At the DFT-r2SCAN level, Ti4Ta2C5 (1 0 -1) (C2/m, No. 12) shows an electron work function of 3.76 eV.
According to DFT-r2SCAN, the (010) surface of YPd5Ag4 (Cmmm) has an electron work function of 4.50 eV.